DFT results

Task: estimate the DFT (PBE) result for Si2CGe in P3m1, No. 156.
Answer: density of states within about 0.4 eV of the Fermi energy 0.149 states/eV per atom

Task: estimate the DFT (PBEsol) result for a neutral W vacancy (site 1 of 2) in W3MoSi8 in Pmmm (24-atom cell) (remark: doubtful: the average over energy may be far from the value at the Fermi level itself, and can even change the other way).
Answer: density of states within about 0.4 eV of the Fermi energy 0.159 states/eV per atom

Task: estimate the MS2 result for NiCuAl in P3m1.
Answer: density of states within about 0.4 eV of the Fermi energy 0.579 states/eV per atom

Q: What does r2SCAN meta-GGA give for a Zn-for-Al substitution (Zn_Al) (site 1 of 3) in MoAl5 in P6_322, No. 182 (1 of 30 replaced)?
A: The density of states within about 0.4 eV of the Fermi energy is 0.188 states/eV per atom.

Q: What does r2SCAN meta-GGA give for Pt3Li3ZnSn in Pmm2, No. 25?
A: The density of states within about 0.4 eV of the Fermi energy is 0.370 states/eV per atom.

Task: estimate the AM05 result for a Zr-for-Ti substitution (Zr_Ti) in TiNbO4 in I-4m2, No. 119 (1 of 5 replaced) (remark: doubtful).
Answer: density of states within about 0.4 eV of the Fermi energy 0.508 states/eV per atom

Task: estimate the r²SCAN+D3(BJ) result for an As-for-S substitution (As_S) (site 2 of 4) in TiMoS4 in R3m, No. 160 (1 of 16 replaced).
Answer: density of states within about 0.4 eV of the Fermi energy 0.252 states/eV per atom

Task: estimate the DFT (PBEsol) result for neutral antisite Al on the Cu sublattice (Al_Cu) (13-fold site) in Ag2Cu2Al in I4mm, No. 107 (25 atoms per supercell).
Answer: density of states within about 0.4 eV of the Fermi energy 0.263 states/eV per atom

Task: estimate the r2SCAN meta-GGA result for neutral antisite Ge on the Sn sublattice (Ge_Sn) in SnSi2Ge3 in P3m1, No. 156 (24 atoms per supercell).
Answer: density of states within about 0.4 eV of the Fermi energy 0.043 states/eV per atom

Task: estimate the DFT (PBEsol) result for Pt19AuHg4P4 in I4/mmm, No. 139.
Answer: density of states within about 0.4 eV of the Fermi energy 0.418 states/eV per atom

Task: estimate the r2SCAN meta-GGA result for NiPt5GeSi5 in Pm, No. 6.
Answer: density of states within about 0.4 eV of the Fermi energy 0.215 states/eV per atom

Q: What does DFT (PBEsol) give for S substituting for C in Zr2AlC MAX phase in P63/mmc (1 in 8)?
A: The density of states within about 0.4 eV of the Fermi energy is 0.423 states/eV per atom.

Q: What does DFT (PBEsol) give for Sc substituting for Zr (6-fold site) in Zr2Mo2C3Si in P63mc (25% Sc)?
A: The density of states within about 0.4 eV of the Fermi energy is 0.388 states/eV per atom.

Q: What does DFT (PBEsol) give for a neutral Ta vacancy (V_Ta) in θ-TaN (36 atoms per supercell)?
A: The density of states within about 0.4 eV of the Fermi energy is 0.195 states/eV per atom.

Task: estimate the DFT (PBEsol) result for a P-for-S substitution (P_S) (next to 2 Mo and 1 Re) in MoReS2Te2 in Imm2, No. 44 (1 of 8 replaced).
Answer: density of states within about 0.4 eV of the Fermi energy 0.459 states/eV per atom

Q: What does vdW-DF-C09 give for beta′-AuZn?
A: The density of states within about 0.4 eV of the Fermi energy is 0.232 states/eV per atom.

Q: What does DFT (PBEsol) give for shandite-type Ni3Sn2S2 (remark: doubtful)?
A: The density of states within about 0.4 eV of the Fermi energy is 0.477 states/eV per atom.

Task: estimate the DFT (PBEsol) result for Zr10AlGaSn6 in P-31m, No. 162.
Answer: density of states within about 0.4 eV of the Fermi energy 0.602 states/eV per atom

Task: estimate the revPBE result for a neutral Zr vacancy (V_Zr) in rock-salt ZrN in Fm-3m, No. 225 (32 atoms per supercell).
Answer: density of states within about 0.4 eV of the Fermi energy 0.314 states/eV per atom

Task: estimate the DFT (PBEsol) result for Cd4Se3S in Pm-3m, No. 221.
Answer: density of states within about 0.4 eV of the Fermi energy 0.136 states/eV per atom

Q: What does DFT (PBE) give for a Mn-for-Fe substitution (Mn_Fe) in FePd in R-3m, No. 166 (1 of 16 replaced)?
A: The density of states within about 0.4 eV of the Fermi energy is 0.966 states/eV per atom, the spin polarization near the Fermi level is -65.40 %, the total spin magnetic moment of the cell is 52.57 μ_B and the largest local magnetic moment (spin contribution) is 3.667 μ_B.

Q: What does DFT (PBEsol) give for Mn substituting for W (site 2 of 3) in WGeSi in Amm2 (25% Mn)?
A: The density of states within about 0.4 eV of the Fermi energy is 0.284 states/eV per atom, the spin polarization near the Fermi level is 28.27 %, the total spin magnetic moment of the cell is 0.831 μ_B and the largest local magnetic moment (spin contribution) is 0.869 μ_B.

Q: What does DFT-LDA give for a Zn-for-In substitution (Zn_In) (site 2 of 2) in In2Ga2AsSb3 in R3m, No. 160 (1 of 8 replaced)?
A: The density of states within about 0.4 eV of the Fermi energy is 0.127 states/eV per atom.

Task: estimate the AM05 result for Co3Pt2Ni3 in P-4m2, No. 115 ((001) biaxial strain, ε_∥ = +0.8%).
Answer: density of states within about 0.4 eV of the Fermi energy 1.175 states/eV per atom, spin polarization near the Fermi level -56.65 % and largest local magnetic moment (spin contribution) 1.826 μ_B

Task: estimate the PBE+D3(BJ) result for I substituting for Te in Sn2S2SeTe in P3m1 (under +1% of biaxial strain in the (0001) plane (on the ordered crystal's own axes), 1 in 4).
Answer: density of states within about 0.4 eV of the Fermi energy 0.243 states/eV per atom

Task: estimate the DFT (PBEsol) result for CaIrO3 in Cmcm, No. 63.
Answer: density of states within about 0.4 eV of the Fermi energy 0.503 states/eV per atom, spin polarization near the Fermi level -5.21 % and largest local magnetic moment (spin contribution) 0.176 μ_B

Task: estimate the r2SCAN meta-GGA result for RhPb2 in I4/mcm.
Answer: density of states within about 0.4 eV of the Fermi energy 0.549 states/eV per atom

Q: What does DFT (PBE) give for a Hf-for-Ti substitution (Hf_Ti) (site 2 of 3) in Ti3Ta3Al2C4 in P3m1, No. 156 (x_Hf = 11.1%)?
A: The density of states within about 0.4 eV of the Fermi energy is 0.315 states/eV per atom.

Task: estimate the DFT (PBE) result for Ge3C in R3m, No. 160.
Answer: density of states within about 0.4 eV of the Fermi energy 0.134 states/eV per atom

Task: estimate the revTPSS result for a Mg-for-Cu substitution (Mg_Cu) in stannite Cu2MnSnS4 (x_Mg = 25%).
Answer: density of states within about 0.4 eV of the Fermi energy 0.200 states/eV per atom, spin polarization near the Fermi level -31.36 %, total spin magnetic moment of the cell 9.063 μ_B and largest local magnetic moment (spin contribution) 4.128 μ_B

Task: estimate the DFT-LDA result for Nb2W2Mo in I4/mmm, No. 139.
Answer: density of states within about 0.4 eV of the Fermi energy 0.515 states/eV per atom

Q: What does r²SCAN+rVV10 give for Te substituting for Se (site 3 of 4) in NbMo3Se8 in Pmm2 (1 in 16) (remark: doubtful)?
A: The density of states within about 0.4 eV of the Fermi energy is 0.245 states/eV per atom.